Simulation summary

Q: What does r²SCAN give for interstitial Be at the full screw dislocation core in cubic Si (elemental silicon) in Fd-3m (Burgers vector 1/2⟨110⟩, line along ⟨110⟩, core structure: glide set, reconstructed with a double period, one defect per 15.4 Å of line)?
A: The dNN(Be) at the dislocation core, q = 0 is 2.17 angstrom, the net atomic charge of Be at the dislocation core from Löwdin population analysis, charge state 0 is 1.50 e, the core-centre distance of the minimum-energy site, charge 0 is 1.8 angstrom and the excess Voronoi cell volume in the defect-free core at its preferred segregation site (charge state 0) is 3.8 %.

Q: What does r²SCAN give for Be_i at a pure-edge threading dislocation with b = 1/3⟨11-20⟩ in hexagonal AlN (aluminium nitride) in P63mc (Burgers vector 1/3⟨11-20⟩, line along [0001], glide plane (1-100), core structure: 4 ring, one defect per 10.0 Å of line)?
A: The dNN(Be) at the dislocation core, q = 0 is 1.63 angstrom, the net atomic charge of Be at the dislocation core from Löwdin population analysis, charge state 0 is 1.58 e, the core-centre distance of the minimum-energy site, charge 0 is 1.4 angstrom and the excess Voronoi cell volume in the defect-free core at its preferred segregation site (charge state 0) is 5.4 %.

Task: estimate the r²SCAN result for beryllium on the silicon sublattice at the Si-core 90° Shockley partial dislocation in cubic SiC (carborundum) in F-43m (Burgers vector 1/6⟨112⟩, line along ⟨110⟩, glide plane (111), core structure: glide set, with the double-period reconstruction, one defect per 12.3 Å of line).
Answer: dNN(Be) at the dislocation core, q = 0 1.75 angstrom, net atomic charge of Be at the dislocation core from Löwdin population analysis, charge state 0 1.49 e, core-centre distance of the minimum-energy site, charge 0 0.9 angstrom and excess Voronoi cell volume in the defect-free core at its preferred segregation site (charge state 0) 10.9 %